crystal & symmetry & case & functional & remark & result \\
\hline
free-standing (211) slab of antipolar orthorhombic (Pbca) Hf0.5Zr0.5O2 with 2 cation layers & - & Miller indices referred to a 10.0 × 5.2 × 5.1 Å cell, alternating Hf and Zr planes, clean surface & r2SCAN+rVV10 & the same calculation in HSE06 missed its lab check; it may have no barrier to the lower form; only metastable; the k-mesh can miss a band edge & bulk-based ionization potential (IP) of the surface with higher E_vac 7.39 eV; ionisation energy I from bulk E_v at the face with lower E_vac 7.36 eV \\
cyclo[CCHCHCHCHCH] surface species on molybdenum (321) & - & - & rev-vdW-DF2 & this method missed its lab check & formation energy referenced to gas-phase CH4 and H2 4.46 eV \\
low-density a-InGaZnO4 model with ρ = 5.53 g·cm⁻³ & - & H atom (neighbours In at 1.88 Å (which has 4 O), In at 1.92 Å (5 O), In at 2.45 Å (4 O); nearest O at 2.34 and 2.46 Å) at an O vacancy holding two H (charge 0; as two H on metals; the missing O was bonded to 4 In; nearest metals In at 2.1 Å, In at 2.3 Å, In at 2.3 Å, In at 2.5 Å and Zn at 3.5 Å) & HSE06 on r2SCAN geometries & such values missed their lab check, which had only other elements; a learned potential made the glass; the structure isn't a minimum in HSE06 & quadrupolar coupling C_Q(²H) 0.041 MHz; η (EFG) 0.43 \\
a Ga dangling bond (backed by two As and one O) near the interface of Al2O3 on cation-terminated In0.5Ga0.5As(001) & - & 0.5 Å into the In0.5Ga0.5As from interface 2, the lower cation-terminated (001) face of In0.5Ga0.5As against Al2O3, total charge 0, reaction: Ga• + HCl → Ga-Cl + H & LC-ωPBE & one path at one site in one model; the dangling bond's spin starts on another atom; the released atom ends up bonded, not free; the products have a lower arrangement; not checked against measurements & backward barrier 1.60 eV; energy difference between final and initial states, E_f − E_i -1.43 eV \\
hexagonal gallium nitride & - & Co_i defect, ground-state configuration in each charge state & DFT-HSE06 & not checked against measurements & lowest eigenvalue of the elastic dipole tensor in charge state +2, with the Fermi level at the VBM (positive for lattice expansion) 9.0 eV; middle eigenvalue of the elastic dipole tensor, charge state +2, E_F at the valence band maximum (positive for lattice expansion) 16.9 eV; elastic dipole tensor, max. principal value (q = +2, E_F at VBM, > 0 for expansion) 16.9 eV \\
amorphous multicomponent oxide with In, Ga and Zn cations in a mole ratio of 1:3:6 & - & Ga atom (bonded to 4 O at 1.80 to 1.87 Å) (the 2nd highest in coupling of 4 such), quenched sample no. 3, free of defects & LAK on r2SCAN geometries & such values missed their lab check; a learned potential made the glass & gallium-71 quadrupolar coupling C_Q 18.4 MHz \\
diamond cubic silicon & - & Hf_i defect, charge +1, spin 3/2, about Td symmetry, nucleus: Hf with 10 Si at 2.51 to 2.80 Å, part of the defect and with the most spin & r2SCAN on HSE06 geometries & hardly checked against measurements for such a metal; the orbital term is left out, and may be large; the isotropic part lacks core polarization & Hf-177 isotropic HFCC 5.92 MHz; axial hyperfine constant b of hafnium-177 with A∥ = a + 2b 0.00 MHz \\
reaction Rh(EtCp)(chd)* → Rh(EtCp)* + chd* on Rh(111) & - & chd: 1,3-cyclohexadiene & r2SCAN+rVV10//rev-vdW-DF2 & this method puts whole depositions too far uphill; the slab's lower magnetic state isn't used & energy change of the surface reaction, each species adsorbed on its own -2.28 eV \\
4H-silicon carbide & - & Mo_C defect, 4H structure, orientationally averaged, 1×10²⁰ neutral defects per cm³, molybdenum relaxed away from the hexagonal carbon site, resembling an interstitial-vacancy complex & PBEsol (partly with r2SCAN force constants) + T-matrix and Boltzmann transport & the same calculation in r2SCAN missed its lab check; from a small supercell, whose images affect the defect strongly & reduction in lattice thermal conductivity at room temperature 70 %; increase in thermal resistivity at room temperature 5.4 m K/kW \\
reaction Ru(C6H6)(chd)* → Ru(cyclo[CCHCHCHCHCH])(chd)* + H* on Ru(0001) precovered with 7.5 O per nm² & - & 1.59 nm² cell, chd: 1,3-cyclohexadiene & harmonic transition-state theory on RPBE//rev-vdW-DF2 & the barrier may be too high, as the path starts above the reactants' lowest state; may be too fast, as any rise to the separated fragments isn't counted; the reactant is unbound in this method, so this means little & log₁₀ of the forward rate constant k_f (s⁻¹) at 200 °C 5.7; log₁₀ of the forward rate constant k_f (s⁻¹) at 300 °C 7.0; log₁₀ of the forward rate constant k_f (s⁻¹) at 400 °C 8.0 \\
S monovacancy near the interface of h-BN-capped monolayer MoS2 & - & distance 1.5 Å from interface 2 into the MoS2 monolayer, site bonded to 3 Mo atoms & HSE06+D3(BJ) & one site in one model; includes a wider rearrangement of the stack; not converged with the cell's size; this method missed its lab check & (+1/0) charge transition level above the VBM of monolayer MoS2 0.07 eV; transition level below conduction band of monolayer MoS2 (+1/0) 2.05 eV; transition level above valence band of h-BN (+1/0) 0.47 eV; transition level below conduction band of h-BN (+1/0) 5.06 eV \\
In3AlAs4 & P-43m & Ti_Al defect, chemically ordered alloy & DFT-HSE06 & spin-orbit coupling matters here, and is left out; less sure for a partly filled d or f shell; this method missed its lab check & (0/+) charge transition level above the VBM 0.48 eV; (0/+) charge transition level below the CBM 0.56 eV \\